First-principles data

(2×1)-reconstructed Si(100) surface with each dimer atom capped by one F, surface Si atom (bonded to F and 3 Si, and to O of the adsorbate; 1.4 Å below the adsorbate-free surface's top heavy atom) beside intact adsorbed AlMe2(OiPr), coverage = 0.85/nm2
functional: PBEsol ΔSCF on r2SCAN+rVV10 geometries
remark: its lab check passed, but had no case like this; at best metastable, as a reacted form is lower
Si 2p3/2 core ionization energy (relative to the vacuum level of the surface with no adsorbate, calibrated using one experimental peak): 107.09 eV
ΔBE(Si 2p3/2) vs. the substrate peak: 1.45 eV

Mo(110) slab with a p(2×1) array of O adatoms in threefold-coordinated hollows (½ monolayer), surface Mo atom (bonded to O and 10 Mo, and to O of the adsorbate; 1.1 Å below the adsorbate-free surface's top heavy atom) beside reacted 2,2,6,6-tetramethyl-3,5-heptanedione (enol) (split into C11H19O2 (on Mo) and H (on O)), coverage = 0.55/nm2
functional: PBEsol ΔSCF on r2SCAN+rVV10 geometries
remark: its lab check passed, but had no case like this; other products may be lower
binding energy of the Mo 3d5/2 photoemission line (zero at the Fermi level, calibrated using one measured line): 228.09 eV
ΔBE(Mo 3d5/2) vs. the substrate peak: 0.19 eV

pyridine adsorbed on bare Ge(111), with adatoms and rest atoms (2×2), coverage 0.60 per nm², intact
functional: ωB97M-V//r2SCAN+rVV10
remark: the same calculation in r2SCAN+rVV10 missed its lab check
adsorption energy, defined as E(adsorbate/surface) − E(surface) − E(free adsorbate): -0.99 eV

gas-phase reaction Nb(OH)2F3 + H2O → Nb(OH)3F2 + HF
functional: CCSD(T)//ωB97X-D3(BJ)
remark: the same calculation in ωB97M-V missed its lab check on activation energies; the saddle lies below the separated products; a lower saddle may exist; its basis overbinds saddles with such heavy atoms, so the barrier is probably too low
enthalpy barrier at 298 K with respect to the free reactants on the singlet potential energy surface: 4.0 kJ mol⁻¹

Ru(CO)3 on O/Ru(0001) at an O precoverage of 7.9 atoms/nm², in-plane cell area 1.02 nm²
functional: RPBE//rev-vdW-DF2
remark: the same calculation in rev-vdW-DF2 missed its lab check on clean surfaces; a ligand is bound by another atom than usual
ΔE_ads relative to the clean surface (positive = weaker adsorption): 1.10 eV

amorphous Si2N2O with 1.7 × 10¹⁴ NH2/cm², 3.4 × 10¹⁴ OH/cm² and 3.4 × 10¹⁴ NH/cm², etch step (*O)SiF3 + HF(g) + HF(g) → *OH + HF(g) + SiF4(g) (HF breaking the last Si-O back bond, with a second HF as the proton's relay; once the site has reacted with 2 HF; the site also has a dative bond to *NH2), Si with initial-state bonds to F at 1.64, 1.64 and 1.67 Å, to N at 1.75 Å and to O at 1.77 Å, 1.77 Å bond cleaving, in a 1.18 nm² cell
functional: r2SCAN+rVV10
remark: this method missed its lab check on barriers; a higher saddle may lie on the way; a proton is already shared or passed in the adsorbed state; its edge-sharing tetrahedra may be unusually reactive; one patch of a glass that a learned potential made; one site of one small amorphous model; other bonds change too; the reference surface relaxed to a lower form; the relay never takes the proton; the surface is metastable, as it has a lower form
energy barrier from the adsorbed reactants to the transition state: 1.79 eV

gallium vacancy near the interface of Al2O3 with the As-terminated (001) surface of In0.5Ga0.5As, IF 1, upper As-terminated (001) In0.5Ga0.5As face against Al2O3, depth 8.3 Å in In0.5Ga0.5As, NN: 4 As
functional: TASK
remark: one site in one model; a metastable level in HSE06; the defect moves or rebonds away from this site; not converged with the cell's size; the same calculation in HSE06 missed its lab check
Fermi level position above the In0.5Ga0.5As VBM where the stable charge state changes between +1 and 0: 0.77 eV

aqueous-phase [Mn(H3SiO4)(OH)(H2O)4], octahedral, sextet, ligand bound by 1 O, protonated at O ×3; ligand, in any protonation state: silicate
functional: ωB97M-V/SMD//B3LYP-D4 with no outer waters
Mn–O(ligand) Wiberg bond index: 0.23
Wiberg index for the manganese–hydroxide bond: 0.26
lowest Mn–H2O bond order (Wiberg): 0.12
highest Wiberg bond index (WBI) between Mn and a coordinated water molecule: 0.13

bare anatase TiO2(101), ordered monolayer of C6H6O (R-OH → RO* + H*, R = phenyl, H* on a surface anion), 2.58 molecules per nm², 1 per cell
functional: rev-vdW-DF2
remark: not checked against measurements
per-molecule reaction energy ΔE_r (from the uncoated surface and gaseous reactant, ΔE_r < 0 favorable): -1.24 eV
ΔE_rxn per unit area (vs uncoated surface + gas, negative if exothermic): -3.2 eV/nm²

w-AlN, Mg_Al–Ti_Al, charge -1, spin 1/2, about Cs symmetry, nucleus: N with 3 Al at 1.87 Å and 1 Ti at 2.09 Å, 2.09 Å from the atom with the most spin
functional: DFT-HSE06
¹⁴N isotropic hyperfine coupling constant: -3.05 MHz
nitrogen-14 anisotropic hyperfine parameter (A∥ − a)/2: 1.20 MHz
¹⁴N NQCC: 0.29 MHz
η_Q: 0.42
net spin within the atom's Voronoi cell: 0.028 electrons
s-projected spin magnetization within the atom's PAW sphere: -0.001 electrons

unmodified platinum (111), ordered monolayer of the alcohol C18H38O (R-OH → RO* + ½ H2, R = octadecyl), 1-molecule cell, 3.75 molecules/nm²
functional: BEEF-vdW on rev-vdW-DF2 geometries
remark: this kind of calculation missed its lab check; such changes were mostly too negative
ΔWF upon coating: -0.92 eV

a-Si3N4 terminated by F (4.3 nm⁻²) and NH (4.3 nm⁻²), surface N atom (bonded to H, N and Si; 2.6 Å below the adsorbate-free surface's top heavy atom) beside adsorbed atomic O, coverage = 0.86/nm2
functional: r2SCAN+rVV10
remark: one small patch, and a learned potential made the glass; the surface is metastable, as it has a lower form; a bond of the surface opens
N–H bond length: 1.01 Å
d_N-N: 1.45 Å
N–Si bond length: 1.70 Å

cubic C (Fd-3m), Zn_i defect, charge-neutral
functional: PBEsol (partly with r2SCAN force constants) + T-matrix
remark: not checked against measurements; from a small supercell, whose images affect the defect strongly
lowest resonance frequency of phonon scattering from scattering phase shifts, sharp and broad resonances alike: 6.8 THz

α-AlF3(01-12) with one extra AlF3 formula unit, ligand transfer F* + Hhfac → hfac* + HF, which hands hfac to the added Al atom (originally bonded to 5 F), surface area of 1.92 nm² per cell
functional: r2SCAN+rVV10
QTAIM charge of the reacting Al atom in the transition state: 2.65 e
QTAIM charge of the reacting F atom in the transition state: -0.78 e
QTAIM charge of the reacting H atom in the transition state: 0.70 e
QTAIM charge of the reacting O atom in the transition state: -1.33 e

cation–anion codoped Pca2₁ ZrO2 (Sc on 3.12% of cation sites, Cl on 1.56% of anion sites), σ = 0, one Zr31ScO63Cl SQS supercell, coherent polarization reversal with polar/spacer layer exchange
functional: DFT-PBEsol
remark: not checked against measurements; another path to the same state is lower
barrier height for polarization switching: 94.2 meV per formula unit

Ga vacancy near the pseudomorphic In0.5Ga0.5As/InP(001) interface, 8.1 Å into the In0.5Ga0.5As from interface 1, site bonded to 4 As
functional: HISS
remark: one site in one model; the defect moves or rebonds away from this site; not converged with the cell's size; the same calculation in HSE06 missed its lab check
Fermi level position above the In0.5Ga0.5As VBM where the stable charge state changes between +1 and -3: 0.71 eV

rutile SnO2 (P42/mnm), Os on Sn's site, charge +1, spin 3/2, about D2h symmetry, nucleus: Sn with 6 O at 2.05 to 2.11 Å, 3.21 Å from the atom with the most spin, mean of 2 alike
functional: DFT-HSE06
remark: the isotropic part lacks core polarization
¹¹⁹Sn isotropic hyperfine parameter: -207 MHz
anisotropic ¹¹⁹Sn hyperfine coupling constant b (A∥ = a + 2b): -6.39 MHz

amorphous GaZnO_x (Ga/Zn = 5/1), Ga atom (with a share of the trapped electrons; neighbours O at 1.88, 1.89 and 1.90 Å; nearest metal Ga at 2.51 Å; 2.52 Å from the defect) at interstitial H (charge -1; as a hydroxyl; nearest metals Zn at 2.5 Å, Ga at 2.5 Å, Ga at 2.5 Å, Ga at 2.6 Å and Ga at 2.8 Å)
functional: r2SCAN ΔSCF
remark: not checked against measurements; a learned potential made the glass; metals trap two of the electrons; includes a lasting rearrangement of the glass; without the cell's charged background, about 0.2 eV higher per unit of positive charge
Ga 2p binding energy relative to the average for gallium in the defect-free film: -0.53 eV

CH3 adsorbed on an Al/Ni-terminated NiAl(110) slab already carrying 1.2 iPr-amd per nm², 1.64 nm² cell, iPr-amd: N,N'-diisopropylacetamidinate
functional: rev-vdW-DF2
remark: this method missed its lab check on clean surfaces; the clean surface's cell may differ in width
ΔE_ads relative to the clean surface (positive = weaker adsorption): 0.09 eV

m-HfO2, C_O–Y_Hf, S = 1/2 center of charge +2 and roughly C1 symmetry, on the O site coordinated by 3 Hf at 2.08 Å on average
functional: r2SCAN on HSE06 geometries
sum of C atomic spin populations: 0.54 electrons
sum of Hf atomic spin populations: 0.17 electrons
sum of O atomic spin populations: 0.29 electrons
sum of Y atomic spin populations: 0.00 electrons

the transition state of the gas-phase reaction MoO2(acac)2 + cyclo[NHSiH2NHSiH2] → MoO2(cyclo[NSiH2NHSiH2])(acac) + Hacac, singlet path; second reactant: a molecular model of a silazane ring of two Si; surface modeled: silicon nitride; Hacac: acetylacetone (enol), acac: acetylacetonate
functional: ωB97X-V
bond-breaking Mo···O distance: 2.21 Å
order of the breaking molybdenum-oxygen bond from Mayer analysis: 0.41
bond-breaking H···N distance: 1.33 Å
order of the breaking hydrogen-nitrogen bond from Mayer analysis: 0.34
Mo···N separation in the nascent bond: 2.07 Å
Mayer bond order of the incipient Mo···N bond: 0.72

surface reaction Rh(hfac)(CO)2* -> Rh(hfac)(CO)* + CO* over the (111) facet of Rh precovered with 23.5 B per nm², 1.57 nm² cell, hfac: hexafluoroacetylacetonate
functional: r2SCAN+rVV10//rev-vdW-DF2
remark: the same calculation in rev-vdW-DF2 missed its lab check on clean surfaces' barriers; the surface itself rearranges; the layer has a lower arrangement that the search missed; the barrier may be too high, as the path starts above the reactants' lowest state; the search may have missed a lower arrangement of the layer; the slab's lower magnetic state isn't used
activation barrier relative to the adsorbed reactant: 0.57 eV

gaseous TaCl3(hfac), name: trichloro(hexafluoroacetylacetonato)tantalum
functional: ωB97M-V//ωB97X-D3(BJ)
remark: not checked against measurements
adiabatic electron affinity (EA_a): 2.87 eV

cubic MgZn7Se8 (F-43m), Re_Mg defect, ordered phase of the alloy
functional: DFT-HSE06
remark: spin-orbit coupling matters here, and is left out; less sure for a partly filled d or f shell; the host's gap may be too narrow
(2+/1+) level relative to the valence band maximum: 0.59 eV
(2+/1+) level's depth below the conduction band minimum: 1.91 eV
(1+/0) level relative to the valence band maximum: 1.63 eV
(1+/0) level's depth below the conduction band minimum: 0.86 eV

amorphous In-Ga-Zn oxide (In:Ga:Zn = 4:2:3), random O atom, defect-free
functional: r2SCAN with a full core hole
remark: such values missed their lab check; a learned potential made the glass
O K-edge XAS centroid (528–548 eV, 1 eV broadening, calibrated to the measured ZnO peak), averaged over the 3 sites bonded to 2 In and 2 Zn: 538.56 eV
O K-edge XAS centroid (528–548 eV, 1 eV broadening, calibrated to the measured ZnO peak), averaged over the 5 sites bonded to 3 In and 1 Zn: 538.41 eV
O K-edge XAS centroid (528–548 eV, 1 eV broadening, calibrated to the measured ZnO peak), averaged over the 7 sites bonded to 1 In and 2 Ga: 538.62 eV
site-averaged O K-edge XANES centroid for O coordinated by 1 In + 1 Ga + 1 Zn (9 sites, range 528–548 eV, broadening 1 eV, aligned to the experimental ZnO peak): 538.51 eV

P-4m2 GaAlAs2 with 6.8×10²⁰ Mg atoms/cm³ occupying 6.25% of the Ga positions, ordered alloy, periodically repeated neutral dopants, lattice constants fixed at the undoped r2SCAN values, no SOC
functional: LAK on r2SCAN geometries
remark: the same calculation in HSE06 missed its lab check
calculated doping-induced band gap change between the host-like band edges: 0.004 eV

gaseous RhI2, name: rhodium diiodide
functional: binary-encounter-Bethe (BEB) theory on G0W0 levels//ωB97X-D3(BJ)
remark: not checked against measurements; a ground state's spin is unsure
electron-impact total ionization cross section (TICS) at 70 eV: 16.7 Å²
electron-impact total ionization cross section (TICS) at 100 eV: 15.6 Å²
electron-impact total ionization cross section (TICS) at 200 eV: 11.8 Å²
electron-impact total ionization cross section (TICS) at 500 eV: 6.74 Å²
electron-impact total ionization cross section (TICS) at 1000 eV: 4.04 Å²

tin substituting for gallium together with added hydrogen near the amorphous HfO2/amorphous InGaZnO4 interface, in the amorphous InGaZnO4, 1.2 Å away from interface 1
functional: DFT-r2SCAN
remark: one site in one model; includes a wider rearrangement of the stack; an unsure charge correction; not checked against measurements
E_B, positive when bound, relative to interstitial H 5.8 Å deep in amorphous InGaZnO4, E_F = E_VBM of amorphous InGaZnO4: -0.23 eV
H binding energy relative to interstitial H 5.8 Å into a-InGaZnO4, positive if bound, E_F at midgap of a-InGaZnO4: -0.23 eV
E_bind (> 0 if bound) relative to interstitial H 5.8 Å into amorphous InGaZnO4, E_F at CBM (a-InGaZnO4): -0.23 eV

Sb adatom at a close-packed Ag(100) step
functional: r2SCAN+rVV10
remark: not checked against measurements
ΔE_ads at the bottom of the step, from the free atom (negative for exothermic adsorption): -3.488 eV

amorphous Al2O3 on β-Ga2O3(-201), Al atom (bonded to 5 O at 1.77 to 1.91 Å; 1.7 Å from the defect's centre; 4.1 Å into the amorphous Al2O3 from the interface) at an O vacancy (charge +2; 2.6 Å into the amorphous Al2O3 from the interface) in a stack
functional: HSE06 ΔSCF
remark: atoms' shifts narrowly missed their lab check; one small model of the interface; the glass has partly ordered; includes a wider rearrangement of the stack; the frozen core made Al's shifts 12% off in test molecules
E_B(Al 2p, with defect) − E_B(Al 2p, same atom without defect): 1.18 eV

bixbyite Y2O3, vanadium on the Y site, S = 3/2 center of charge -1 and roughly S6 symmetry, on the Y site coordinated by 6 O at 2.28 Å on average
functional: r2SCAN on HSE06 geometries
sum of O atomic spin populations: 0.23 electrons
sum of V atomic spin populations: 2.73 electrons
sum of Y atomic spin populations: 0.03 electrons

bare MgO(100), ordered monolayer of the phosphonic acid C12H27O3P (R-PO(OH)2 → RPO3H* + H*, R = dodecyl, H* on a surface anion)
functional: r2SCAN+rVV10 on rev-vdW-DF2 geometries
remark: this kind of calculation missed its lab check; at one density or more, protons moved, so the layer isn't quite the equation's product; at one density or more, the molecules pull a cation off the surface, and may etch it
optimal packing density among 3.25, 3.79 and 4.55 (lowest energy per molecule): 4.55 molecules/nm²